Computed values

- Sc/InGaAs2(110) interface: r2SCAN with HSE06 band edges (remark: this method failed a lab check: a barrier's change between two contacts on one III–V crystal; this method failed a lab check: a barrier's change between two nitrides or other such compounds on Si or Ge) Schottky barrier height for electrons -0.270 eV, Schottky barrier height for holes 0.789 eV
- hexagonal ScB2(10-11) on monoclinic ZnWO4(010): r2SCAN+rVV10 (remark: this method failed a lab check: work of separation) ideal work of separation (W_sep) 1.58 J/m^2
- monazite-type calcium sulfate (space group P21/c, monoclinic): an optimally tuned hybrid (PBE-based) theoretical band gap indirectness (E_dir − Eg) from the optimally tuned hybrid 0.00 eV, tuned fraction of short-range exact exchange 36.1 %, spread of the Wannier function used for tuning 1.68 Å²
- RuAl(110)/YF3(010): r2SCAN+rVV10 separation between the metal and substrate slabs 2.04 Å
- anti-Ruddlesden-Popper Ca4P2O(001) on orthorhombic Rb2P3(011): r2SCAN+rVV10 ideal work of separation (W_sep) 0.490 J/m^2, minimum atom–atom distance between film and substrate 2.31 Å, interface dipole potential step ΔV 0.715 eV
- cubic ZnS(110) grown on cubic SiGe(110): r2SCAN+rVV10 with HSE06 band edges ΔEv (ZnS relative to SiGe) -2.05 eV, ΔEc (ZnS relative to SiGe) 0.343 eV
- trigonal Ta2C(10-10) on anti-Ruddlesden–Popper Ca4Bi2O(001): r2SCAN+rVV10 (remark: this method failed a lab check: work of separation) ideal work of separation (W_sep) 2.17 J/m^2
- tetragonal Ta4N5(001) on β-Mn-type Mo3Al2C(100): r2SCAN+rVV10 ideal work of separation (W_sep) 3.70 J/m^2, minimum atom–atom distance between film and substrate 1.95 Å, contact potential difference Φ(Ta4N5) − Φ(Mo3Al2C) -1.43 eV
- ML MoSSe (S side down)/IrO2(110): r2SCAN+rVV10 with HSE06 band edges (remark: this method failed a lab check: a barrier's change between two contacts, against spectra) Schottky barrier height for electrons 1.17 eV, Schottky barrier height for holes 0.780 eV
- hexagonal Pd2Si(11-21) on wurtzite-derived Mg2PN3(100): r2SCAN+rVV10 minimum atom–atom distance between film and substrate 1.79 Å, interface dipole potential step ΔV 2.26 eV
- orthorhombic BiF3(100) on cubic InP(111)B: r2SCAN+rVV10 ideal work of separation (W_sep) 1.02 J/m^2, minimum atom–atom distance between film and substrate 2.12 Å, interface dipole potential step ΔV -0.627 eV
- orthorhombic AlInN2(100) [wurtzite (11-20)] grown on rhombohedral B6P(01-12): r2SCAN+rVV10 with HSE06 band edges ΔEv (AlInN2 relative to B6P) -0.904 eV, ΔEc (AlInN2 relative to B6P) -1.59 eV
- layered antiperovskite Na4OI2(001) on cubic Si(110), coincidence cell 3: r2SCAN+rVV10 ideal work of separation (W_sep) 0.289 J/m^2, minimum atom–atom distance between film and substrate 3.07 Å, interface dipole potential step ΔV -0.834 eV
- tetragonal BiOF(001) grown on monoclinic TaON(100): r2SCAN+rVV10 with HSE06 band edges ΔEv (BiOF relative to TaON) -1.17 eV, ΔEc (BiOF relative to TaON) -0.0437 eV
- ML WSe2/Ti3C2Cl2: r2SCAN+rVV10 ideal work of separation (unrelaxed) 0.272 J/m^2, sheet-to-surface distance 3.45 Å, WF of the contact 4.52 eV, ΔE_vac on adding the sheet 0.0777 eV
- Fm-3m SrSe(100) on P-4m2 AlGaAs2(100) [zincblende (110)]: r2SCAN+rVV10 ideal work of separation (W_sep) 0.405 J/m^2, minimum atom–atom distance between film and substrate 2.50 Å, interface dipole potential step ΔV -1.40 eV